| formula | symmetry | case | method | remark | result |
|---|---|---|---|---|---|
| bare RuAl(110) | - | Cl atom (in Cl2Sn; bonded to Sn) of reacted SnCl4 (split into Cl2Sn (on Ru) and 2 × Cl (on Al and Ru)), coverage 1.00 per nm² | r2SCAN+rVV10 | other products may be lower | internuclear distance of the chlorine-tin bond 2.36 Å; height z (z = 0 at the top heavy atom of the adsorbate-free surface) 4.2 Å |
| baddeleyite (ZrO$_2$) | - | (V$_{O}$–V$_{O}$) defect complex, charge state -1, total spin 1/2, O sites with CN = 4 (avg. O–Zr 2.21 Å) and CN = 4 (avg. 2.21 Å), point group ≈ Ci | PBEsol on HSE06 geometries | - | total spin population on the O atoms 0.24 electrons; total spin population on the Zr atoms 0.76 electrons |
| 4H-SiC | - | (B$_{Si}$–O$_{i}$) defect complex, charge-state-specific ground-state geometry | DD-r2SCAN | not checked against measurements | relaxation volume (charge state -1, electron reservoir at the VBM) 3.3 Å^3; relaxation volume in charge state -1 with the Fermi level at the conduction band minimum 2.8 Å^3; sensitivity of the defect formation energy to biaxial tensile strain in the (001) plane, charge state -1, electron chemical potential at the VBM -135 meV/%; strain sensitivity of the defect formation energy under [100] uniaxial tensile stress, signed minimum over orientations (q = -1, Fermi level at VBM) -120 meV/%; max. dE_f/dε over orientations (uniaxial stress ∥ [100], tensile ε > 0, q = -1, E$_F$ = E$_{VBM}$) 77 meV/% |
| isolated neutral P–Re diatomic system | - | lowest electronic state found, interaction energy divided by the bare nuclear Coulomb repulsion | scalar-relativistic r2SCAN | not checked against measurements | V(r)/[Z₁Z₂e²/(4πε₀r)] at a separation of 0.6 Å 0.0320; V(r)/[Z₁Z₂e²/(4πε₀r)] at a separation of 0.7 Å 0.0220; V(r)/[Z₁Z₂e²/(4πε₀r)] at a separation of 0.8 Å 0.0155 |
| pristine Ru(0001) compared with an amorphous Si$_3$N$_4$ surface carrying 4.3 NH$_2$ and 4.3 NH groups per nm² | - | initial uptake of bis(ethylcyclopentadienyl)ruthenium after the inhibitor acetic acid (100 Pa; a full layer wherever it stays), at 10 Pa precursor | transition-state theory on rev-vdW-DF2//r2SCAN+rVV10 (no better than guessing on published processes) | this method missed its lab check on sticking probabilities; first steps on ideal surfaces, not a film's selectivity; one patch of a glass that a learned potential made; the slab has a lower form; this approach missed its lab check on selectivity; uptake on Ru(0001) is rough; uptake on Si3N4 may be too low | log10 of the relative uptake rate on Ru(0001) versus Si$_3$N$_4$ at 150 °C -11.2; log10 of the relative uptake rate on Ru(0001) versus Si$_3$N$_4$ at 250 °C -9.1; log10 of the relative uptake rate on Ru(0001) versus Si$_3$N$_4$ at 350 °C -7.6 |
| monoclinic HfO$_2$ | - | (Zr$_{Hf}$–V$_{O}$) defect complex, charge 0, on the O site with 4 Hf at 2.14 to 2.25 Å, atom: Zr with 6 O at 2.05 to 2.25 Å, part of the defect | PBEsol ΔSCF on r2SCAN geometries | such values missed their lab check, which had only other elements | Zr 3d core-level shift with respect to Zr_Hf in the 0 charge state -0.88 eV |
| CuAl$_2$ | I4/mcm, tetragonal | H$_{i}$, H at its preferred site, with 2 Al in its coordination shell | r2SCAN | rough, from a coarse k-mesh | relaxation volume ΔV$_{rel}$ 5.9 Å^3 |
| gaseous [BCl2(SH)]2 | - | - | PBE0-D3(BJ) | - | interatomic distance between the central boron atom and the chlorine atom of the ligand 1.791 Å; interatomic distance between the central boron atom and the sulfur atom of the ligand 1.990 Å; IAO atomic charge at the B centre -0.04 e; QTAIM charge on the central B 1.82 e; through-space distance between the two central atoms 2.637 Å |
| amorphous ternary oxide containing gallium and zinc in a mole ratio of 5 to 1 | - | O atom (bonded to 2 Ga and 1 Zn; 2.46 Å from the defect) at interstitial H (charge -1; as H on metal; nearest metals Ga at 1.7 Å, Ga at 2.0 Å, Ga at 2.5 Å, Zn at 2.9 Å and Ga at 3.1 Å) | r2SCAN | such values missed their lab check; a learned potential made the glass; usually not the lowest form at this charge | C_Q(¹⁷O) 5.86 MHz; quadrupole asymmetry parameter η 0.32 |
| third transition state in the aqueous cleavage of the Hf-O bond of Hf(OH)3-OZr(OH)3 (a cluster model of doped or mixed HfO2) by HF with H3O⁺ | - | 3 further explicit waters, etchant at 1 mol/L, its parts already together, a path on which the metal first binds the new group; at this point: Hf-O breaks | B3LYP-D4/C-PCM | - | r(Hf–O_leaving) 3.223 Å; magnitude of the imaginary wavenumber 78 cm^-1 |
| sliding α-In$_2$Se$_3$ vdW bilayer (outer cation planes fourfold coordinated, initial stacking AbBcA BaCcB, final stacking AbBcA CbAaC) | - | P$_⊥$ = 8 GPa, sites bottom → top, anions uppercase | rev-vdW-DF2 | not checked against measurements; rough, as the gap is nearly or fully closed; a layer's own planes slip at some shifts, so it may keep its form only by symmetry; the stacking is a saddle in r2SCAN+rVV10 once the layers' own planes may shear | change in the electrostatic potential rise from the vacuum below to the vacuum above -154.4 mV; 2D ferroelectric polarization (half the magnitude of the out-of-plane dipole change per area on switching) 0.684 pC/m |
| the reaction Ru(acac)3* → Ru(CH3C(O)CHC(CH2)O)(acac)2* + H* on Ru(0001) precovered with 7.5 H per nm² | - | 1.59 nm² cell, acac: acetylacetonate | RPBE//rev-vdW-DF2 | the reactant is unbound in this method, so this means little | transition-state energy relative to the adsorbed reactant 0.26 eV |
| isolated neutral O–Bi diatomic system | - | lowest-energy state found, separate α and β spatial orbitals | scalar-relativistic r2SCAN | - | number of excess majority-spin electrons at a distance of 0.2 Å 3; number of excess majority-spin electrons at a distance of 0.25 Å 3; number of excess majority-spin electrons at a distance of 0.3 Å 3; number of excess majority-spin electrons at a distance of 0.35 Å 3; number of excess majority-spin electrons at a distance of 0.4 Å 3; number of excess majority-spin electrons at a distance of 0.45 Å 3 |
| SiCl$_2$* → SiCl* + Cl* on the Sc/Si-terminated ScSi(010) surface (lattice constants c < a < b) | - | - | harmonic transition-state theory on optB88-vdW//rev-vdW-DF2 | the same calculation in rev-vdW-DF2 missed its lab check on barriers; the barrier may be far too high, as the path may not begin at the reactant's lowest pose; only an estimate, as no saddle converged | log10(k$_f$/s⁻¹) at 200 °C 5.7; log10(k$_f$/s⁻¹) at 300 °C 6.9; log10(k$_f$/s⁻¹) at 400 °C 7.8; base-10 logarithm of the reactive sticking coefficient at 300 °C 0.0 |
| gas-phase dissociative electron attachment e⁻ + Et2S2 → CH3CH2SS⁻ + C2H5 | - | parent molecule: diethyl disulfide | CCSD(T)//ωB97X-D3(BJ) | not checked against measurements | thermodynamic threshold energy at 0 K 0.72 eV |
| cation-deficient wurtzite AlN with 2.08% of cation sites vacant to compensate Hf on 6.25% of cation sites | - | (0001) film, biaxial strain ε = +3%, one Al$_{44}$Hf$_3$N$_{48}$ quasirandom cell, no domain walls | LDA | the same calculation in r2SCAN+rVV10 missed its lab check | effective d$_{33}$ of a film clamped by its substrate, along the film normal 13.77 pm/V |
| 5-layer stack of BN in Ab Ca Bc Ca Ac stacking | - | stacking sequence read from the bottom up, capital letters denote anions | rev-vdW-DF2 | not checked against measurements | cell parameter a (kept at the isolated-layer value) 2.509 Å; E$_b$ per interface 21.27 meV/Å²; electrostatic potential offset between vacuum plateaus (top minus bottom) -136.7 mV; out-of-plane 2D polarisation (positive upwards) -1.210 pC/m |
| bare NiAl(110) | - | O atom (bonded to C and Si, and to Al of the surface) of intact adsorbed SiMe3(OMe), coverage 1.08 per nm² | r2SCAN ΔSCF on r2SCAN+rVV10 geometries | its lab check passed, but had no case like this; the hole is probably overscreened in this small cell | O 1s core-level binding energy relative to E$_F$ (calibrated against one experimental peak) 533.14 eV |
| *Si(CH$_3$)$_2$(OC(CH$_3$)(CHC(CH$_3$)(O))) → *acac + *Si(CH$_3$)$_2$ step on molybdenum (110) | - | acac: acetylacetonate | harmonic transition-state theory on r2SCAN+rVV10//rev-vdW-DF2 | the same calculation in rev-vdW-DF2 missed its lab check on barriers | log10(k$_f$/s⁻¹) at 200 °C 11.6; log10(k$_f$/s⁻¹) at 300 °C 11.9; log10(k$_f$/s⁻¹) at 400 °C 12.0; log10 of the site-normalized backward rate constant in s⁻¹ at unit coverages, 300 °C 7.9 |
| RhSi | Pnma, orthorhombic | randomly distributed Si vacancies, concentration 6% on the silicon sublattice, 3.0 per 100 sites overall | PBEsol | - | electronic density of states at the Fermi energy, N(E$_F$) 0.38 states/(eV atom) |
| amorphous ternary oxide containing indium and zinc in a mole ratio of 1 to 2 | - | O atom (bonded to 1 In and 3 Zn at 1.94 to 2.10 Å), quenched, defect-free, sample ID 2 | LAK on r2SCAN geometries | such values missed their lab check; a learned potential made the glass | C_Q(¹⁷O) 2.12 MHz |
| amorphous Ta$_2$O$_5$ surface bearing 4.7 OH groups per nm² | - | reaction O-H* + Ru(tmm)(CO)3 → O-Ru(CO)3(tmm·H)* (Ru(tmm)(CO)3 = tricarbonyl(trimethylenemethane)ruthenium) at a full inhibitor layer of ethanol (bound by EtOH + OH* → C2H5O* + H2O; 4.7 per nm²), less one molecule per cell,, 10 Pa gas pressure, 1.27 nm² cell | transition-state theory on ωB97M-V//r2SCAN+rVV10 | not checked against measurements; one patch of a glass that a learned potential made; the slab has a lower form; with estimated vibrations | Arrhenius activation energy referenced to the adsorbed state at 250 °C 1.15 eV; base-10 logarithm of the unimolecular rate constant from the adsorbed state in s⁻¹ at 250 °C 1.1; log10 of the backward rate constant (s⁻¹) at 250 °C 0.2; lg(r$_f$ / s⁻¹) per site, reverse reaction excluded, T = 250 °C -6.4 |
| bare TiN(100) | - | bis(tert-butylimido)bis(dimethylamido)molybdenum adsorbed on a full inhibitor layer of 3-hexyne (bound by hexyne → C6H9* + ½ H2; 2.8 per nm²), 1.78 nm² cell | r2SCAN+rVV10 | not checked against measurements; its electronic state is in doubt | energy of molecular adsorption, with negative values meaning bound -0.78 eV |
| In-Ga-Zn oxide (amorphous, 1:3:6 metal atomic ratio) | - | O atom (bonded to 1 Ga and 2 Zn; 3.16 Å from the defect) at an O vacancy (charge 0; the missing O was bonded to 1 In, 2 Ga and 1 Zn; nearest metals Ga at 1.7 Å, Ga at 1.7 Å, Zn at 1.8 Å, In at 2.7 Å and Ga at 3.2 Å) | r2SCAN | not checked against measurements; a learned potential made the glass; with the core hole its sign may differ | initial-state chemical shift of the O 1s binding energy from its mean in the defect-free film -0.10 eV; initial-state oxygen 1s core-electron binding energy minus that of the same atom without the defect 0.11 eV |
| In-Ga-Zn oxide (amorphous, 4:2:3 metal atomic ratio) | - | O atom (bonded to 1 In and 2 Ga; 2.47 Å from the defect) at interstitial H (charge -1; as H on metal; nearest metals In at 1.9 Å, Ga at 2.0 Å, Ga at 2.1 Å, Ga at 2.8 Å and Zn at 3.4 Å) | LAK on r2SCAN geometries | such values missed their lab check; a learned potential made the glass; usually not the lowest form at this charge | C_Q(¹⁷O) 5.16 MHz |
| Os$_2$Al$_3$ | I4/mmm, tetragonal | Os$_{Al}$, mult. 4, site sym. 4mm | RPBE + dilute-defect thermodynamics with r2SCAN vibrations | not checked against measurements; uses lower magnetic states in which it wasn't relaxed | log10 of the equilibrium defect concentration per lattice site at 400 °C in the stoichiometric crystal -14.1; log10 c$_{eq}$ (per lattice site) at 400 °C, Al-rich by 0.2 at.% -21.9; log10 c$_{eq}$ (per lattice site) at 400 °C, Os-rich by 0.2 at.% -6.3 |
| V_O near the interfaces of a HfO$_2$/SiO$_2$ bilayer on Si(001) | - | 3.5 Å from interface 2 (first SiO$_2$/HfO$_2$ interface), on the a-HfO$_2$ side, 3 Hf in the site's coordination shell | HISS | one site in one model; a metastable level in HSE06; the glass itself may hold the carrier; a nearby site is lower; a lower state of another sort isn't counted; the same calculation in HSE06 missed its lab check | (+1/0) charge transition level above the Si VBM 1.07 eV |
| the gas-phase reaction Lu(NEt2)3 → LuH(NEt2)2 + EtN=CHMe | - | - | PBE0-D3(BJ) | not checked against measurements; the saddle lies below the separated products | single-step barrier height in enthalpy at 298 K 86.8 kJ/mol; entropy change from reactants to transition state at 298 K and 1 bar, one step -7 J/(mol K) |
| YPb2 | Cmcm | r2SCAN structure, axes c < a < b | r2SCAN | - | Sharvin conductance per unit area through the (001) plane 0.594 ×10¹⁵ S/m²; Sharvin conductance per unit area through the (100) plane 0.466 ×10¹⁵ S/m²; Sharvin conductance per unit area through the (010) plane 0.401 ×10¹⁵ S/m²; Sharvin conductance per unit area through the (110) plane 0.463 ×10¹⁵ S/m²; Sharvin conductance per unit area through the (101) plane 0.516 ×10¹⁵ S/m²; Sharvin conductance per unit area through the (011) plane 0.588 ×10¹⁵ S/m² |
| low-density a-InGaZnO$_4$ (ρ = 4.75 g/cm³) | - | O atom (bonded to 2 In and 2 Zn; 3.26 Å from the defect) at interstitial H (charge +1; as a hydroxyl; nearest metals Zn at 2.5 Å, In at 2.6 Å, Zn at 2.6 Å, In at 2.8 Å and In at 3.0 Å) | HSE06 on r2SCAN geometries | such values missed their lab check; a learned potential made the glass | C_Q(¹⁷O) -1.45 MHz |
| antipolar o-ZrO$_2$ (Pbca) with 12.5% of cation sites occupied by Lu and 12.5% by Nb | - | σ = 0, single SQS configuration, Zr$_{24}$Lu$_4$Nb$_4$O$_{64}$ | HSE06 on r2SCAN+rVV10 geometries | not checked against measurements | calculated bandgap (counting any defect levels) 4.49 eV |
| Mo/Co(0001) (single adatom, 1.5% biaxial compression) | - | - | r2SCAN+rVV10 | this method missed its lab check on metal adatoms | ΔE$_{ads}$ from the free atom (negative = exothermic) -3.406 eV |